Calculated properties

r²SCAN gives Ti2AlB2 (P4/mbm) a magnitude of the Al quadrupole coupling constant of 0.823 MHz, a highest nuclear quadrupole resonance frequency of aluminum of 0.247 MHz, an EFG tensor eigenvalue Vzz for B of 0.41 ×10²¹ V/m², an electric field gradient asymmetry η at the boron nucleus of 0.68, a magnitude of the B quadrupole coupling constant of 0.402 MHz and a highest nuclear quadrupole resonance frequency of boron of 0.216 MHz.

HSE gives Tl2Ac2US6 (C2/m) a calculated minimum direct band gap of 2.62 eV.

r²SCAN gives hexagonal yttrium phosphate (P6_222) a P–O nearest-neighbor distance of 1.53 Å and an Y–O nearest-neighbor distance of 2.30 Å.

r²SCAN predicts that CoNi (R-3m) has a Co 3d PDOS per atom integrated over occupied states of 7.8, an occupied Co 3d band center relative to the Fermi level of -2.88 eV, a Ni 3d PDOS per atom integrated over occupied states of 8.8 and an occupied Ni 3d band center relative to the Fermi level of -2.38 eV.

r²SCAN gives CrRh2Ir (P4/mmm) a relative change in magnetic moment per unit volumetric strain, (dM/M)/(dV/V) of 1.53 and a hydrostatic bulk modulus of 259 GPa.

r²SCAN predicts that Cu2AuZn2 (P4/mbm) has a N(EF) of 0.25 per eV per atom.

r²SCAN predicts that Pt7Bi (Fm-3m) has a V/N of 16.4 A^3/atom.

r²SCAN predicts that Cr2Rh3Ir3 (Pmmm) has an average Bader volume per Cr atom of 9.1 Å^3, an average Bader volume per Rh atom of 14.1 Å^3 and an average Bader volume per Ir atom of 16.1 Å^3.

r²SCAN predicts that Sr2GdIrO6 (P21/c) has an unscreened plasma frequency of 1.55 eV, a √⟨v_F²⟩ of 1.94 ×10⁵ m/s, a ρλ of 44.4 ×10⁻¹⁶ Ω m², a smallest principal plasma frequency of 1.42 eV, a maximum plasma frequency of 1.67 eV and a ρλ along the most favorable axis of 38.8 ×10⁻¹⁶ Ω m².

r2SCAN+U predicts that FePtGaO6 (P-31c) has an average Bader volume per Fe atom of 7.9 Å^3, an average Bader volume per Pt atom of 11.3 Å^3, an average Bader volume per Ga atom of 6.7 Å^3 and an average Bader volume per O atom of 11.3 Å^3.

r²SCAN predicts that CmMnPO (P4/nmm) has a splitting between the top valence band and the next same-spin band of 0.00 eV.

r²SCAN gives Cu3Zn4Al (C2/m) an ε1 at 633 nm of -9.3 and a dielectric loss factor ε″ at 633 nm wavelength of 35.

r²SCAN gives Au4GaSnSb2 (I4/mmm) an EFG tensor eigenvalue Vzz for Sb of 3.64 ×10²¹ V/m², an electric field gradient asymmetry η at the antimony nucleus of 0.00, a magnitude of the Sb quadrupole coupling constant of 47.9 MHz and a highest nuclear quadrupole resonance frequency of antimony of 14.4 MHz.

r²SCAN predicts that CrMnCo2 (P4/mmm) has a saturation magnetization of 1.79 T and a spin polarization of the density of states at the Fermi level of 91 %.

r2SCAN+rVV10 predicts that tribasic lead sulfate (Pb4O2(SO4)(OH)2) has an effective electron mass at 15° to the b* axis of 0.61 m_e, an effective mass of electrons at an angle of 10° to the crystallographic c axis of 0.88 m_e and an electron m* at 15° relative to the a axis of 1.7 m_e.

r²SCAN predicts that VAgAu4 (Pmmm) has a C11 of 140 GPa, a C12 of 138 GPa, a C13 of 116 GPa, a C22 of 159 GPa, a C23 of 130 GPa and a C33 of 175 GPa.

r²SCAN gives La9AlGe3S21 (R3) an average Bader volume per La atom of 20.8 Å^3, an average Bader volume per Al atom of 5.0 Å^3, an average Bader volume per Ge atom of 12.1 Å^3 and an average Bader volume per S atom of 27.9 Å^3.

r²SCAN gives stannite Cu2ZnGeSe4 (I-42m) an EFG tensor eigenvalue Vzz for Se of 28.5 ×10²¹ V/m² and an electric field gradient asymmetry η at the selenium nucleus of 0.39.

r²SCAN predicts that VNiIrGa (I-4m2) has a relative change in magnetic moment per unit volumetric strain, (dM/M)/(dV/V) of 1.34 and a hydrostatic bulk modulus of 230 GPa.

r2SCAN+U predicts that BaLaFeO4 (I4mm) has a hole effective mass in the ab plane of 0.58 m_e.

r²SCAN predicts that Sr3PdAl3Si2 (P-62m) has a ρλ figure of merit along the worst transport axis of 64.2 ×10⁻¹⁶ Ω m².

r2SCAN+rVV10 predicts that Y3Bi2As (P-3m1) has an Y–As nearest-neighbor distance of 2.95 Å and an Y–Bi nearest-neighbor distance of 3.11 Å.

r²SCAN gives Mg3Co4Si4 (I-43m) an average Bader volume per Mg atom of 6.4 Å^3, an average Bader volume per Co atom of 16.7 Å^3 and an average Bader volume per Si atom of 18.6 Å^3.

r²SCAN gives Ni2Au3Zn4 (C2/m) (remark: metallic, and in good metals electrons carry most of the heat) a Pugh ratio (K/G) of 3.96, a vl of 3.96 km/s, a transverse wave speed cT of 1.72 km/s, a mean sound velocity vm of 1.94 km/s, a θD of 239 K and a minimum phonon thermal conductivity of 0.70 W/m-K.